According to DFT-r2SCAN, SrYPt4Si4 (P4mm, #99) has a bulk modulus B0 of 142 GPa.
At the DFT-r2SCAN level, MoSi (Pnma) shows a bulk modulus B0 of 231 GPa.